Calculated properties

Crystal & Symmetry & Case & Functional & Remark & Result \\
\hline
a bilayer of ZrSSe (Se-Zr-S from the bottom) on GaSe in AbbA BcA stacking & - & sites lettered from the bottom, anions in capitals, strained to a common lattice & r2SCAN+rVV10 & not checked against measurements & perpendicular distance between facing atomic planes of neighbouring layers 3.196 Å; out-of-plane potential difference (top minus bottom, in vacuum) -24.0 mV; in-plane rigid-layer mode frequency 15.5 1/cm; rigid-layer breathing mode frequency 29.9 1/cm; interlayer electron transfer (bottom to top) 2.56 ×10¹² cm⁻² \\
substitution of C$_6$H$_4$N$_3$⁻ for H$_2$O in aqueous [Rh(H$_2$O)$_6$]³⁺ to form [Rh(C$_6$H$_5$N$_3$)(OH)(H$_2$O)$_4$]²⁺ & - & ligand, in any protonation state: benzotriazole & r2SCAN-D4/SMD//B3LYP-D4 with 12 explicit outer waters & the same calculation in ωB97M-V/SMD missed its lab check; the method's mean absolute error on like measurements is 2.9 log units & log10 of the complex formation constant at 25 °C 14.4 \\
amorphous GeSe2 & - & reaction Se-Se + H2S → Se-SH + H-Se of one molecule with one Se-Se bond, at one 2.36 Å bond picked as typical, with the attacked Se bonded to 1 Se and 1 Ge, and the leaving Se to 1 Ge and 1 Se at an angle of 98° to the bond, before the molecule comes & r2SCAN+rVV10 & a learned potential made the glass & Bader charge on the attacked Se atom -0.23 e; net Bader charge on the departing Se -0.23 e \\
gas-phase reaction Rh(allyl)(CO)3 → Rh(CO)3 + allyl & - & - & a collision-limit estimate on CCSD(T)//PBE0-D3(BJ) & not checked against measurements; the program warned about an electronic state & log10 of the upper-bound first-order rate constant (s⁻¹) in the high-pressure limit at 400 °C 1.0 \\
amorphous In-Zn mixed oxide with a molar In-to-Zn ratio of 1:5 & - & Zn atom (with a share of the trapped electrons; neighbours O at 1.98 and 1.99 Å; nearest metal Zn at 2.36 Å; 1.65 Å from the defect) at an O vacancy (charge 0; the missing O was bonded to 1 In and 3 Zn; nearest metals Zn at 1.6 Å, Zn at 2.1 Å, Zn at 2.3 Å, In at 2.6 Å and Zn at 3.3 Å) & r2SCAN & such values missed their lab check; a learned potential made the glass & C_Q (e²qQ/h) of ⁶⁷Zn 39.5 MHz; EFG tensor asymmetry 0.67 \\
ligand substitution [Mo(H$_2$O)$_6$]³⁺ + SO$_4$²⁻ → [Mo(SO$_4$)(H$_2$O)$_5$]⁺ + H$_2$O in water & - & ligand, in any protonation state: sulfate & ωB97M-V/SMD//B3LYP-D4 with no outer waters & this method missed its lab check; the method's mean absolute error on like measurements is 9.3 log units & log10 of the complex formation constant at 25 °C 17.0; Δ$_r$G⦵(25 °C) -97.3 kJ mol⁻¹ \\
Ti at the coincidence interface of Ir(111) with Si-terminated 3C-SiC(111) & - & one solute atom per 0.77 nm², matched at 4:3 surface cells, rotated by 30°, SiC strained by 1.9% and 1.9% & PBEsol & the same calculation in r2SCAN missed its lab check; an idealized interface, with no sites tried inside the SiC; the conductor would break within itself first; includes a transfer of charge that parted faces wouldn't have & Δ(2γ_int) per solute atom in the Rice-Wang model, solute on the SiC fracture surface (negative = embrittling) 2.63 eV \\
α-cristobalite SiO$_2$(101) with a single-silanol density of 4.9 nm⁻² & - & band of the Si-O stretch of OH bonded to Si (mixed with the bend of OH bonded to Si; motion of the slab's own bonds; 6 modes per cell) at the reacting site before the step Mo(CO)6 → Mo(CO)5* + CO, 1.6 nm² supercell & r2SCAN+rVV10 & such values missed their lab check in r2SCAN+rVV10 & harmonic wave number of the lowest-energy mode in the band 890 1/cm; harmonic wavenumber of the highest mode in the band 956 1/cm; harmonic vibrational frequency for an electric field normal to the surface 919 1/cm; harmonic frequency for in-plane polarization 914 1/cm \\
Ru2Al3 & I4/mmm & K migration by the vacancy mechanism, on Al's site, paired with a vacancy of Al & RPBE on r2SCAN geometries & not checked against measurements; an upper bound; activation energies built on it missed their lab check & barrier to migration parallel to the (001) plane 1.90 eV; upper bound on the 3D migration barrier 3.72 eV \\
individual aluminum atom adsorbed on the (100) surface of copper under an equibiaxial compressive strain of 1.5% & - & - & transition-state theory on PBEsol with r2SCAN+rVV10's prefactor & not checked against measurements & single-path hopping rate in the most favourable direction at 25 °C 5200 s⁻¹; single-path hopping rate in the most favourable direction at 100 °C 350000 s⁻¹; single-path hopping rate in the most favourable direction at 250 °C 4.2e+07 s⁻¹; single-path hopping rate in the most favourable direction at 400 °C 6.1e+08 s⁻¹ \\
orthorhombic Ni$_2$Si & Pnma & vacancy-mediated Ag diffusion, at a Ni lattice site with a paired Ni vacancy, cell axes ordered b < a < c & r2SCAN & not checked against measurements; activation energies built on it missed their lab check & migration energy along [010] 1.30 eV; upper-bound migration barrier for diffusion in the (001) plane 1.45 eV; upper bound on the 3D migration barrier 1.65 eV; E$_{saddle}$,max (solute hops) − E$_{min}$ (solute–vacancy pair) 1.25 eV \\
m-HfO$_2$ & - & Sn–Sn complex (SnHf–SnHf), charge +1, spin 1/2, about C1 symmetry, nucleus: O with 2 Sn at 2.05 to 2.10 Å and 1 Hf at 2.10 Å, 2.7 Å from the atom with the most spin & DD-PBE0 on HSE06 geometries & the sign means little, as η is near 1 & ¹⁷O quadrupole coupling constant 3.44 MHz \\